Computed values

r2SCAN+rVV10 gives Re2CuO8 (P-1, #2) an in-plane hole effective mass of 4.0 m₀, a density-of-states mass md* for holes of 3.9 m₀, an effective density of states in the valence band at 300 K of 1.9e+20 cm^-3, a ΔE to next VB (same spin) of 0.87 eV and a splitting between the highest spin-up and highest spin-down valence states of 0.61 eV.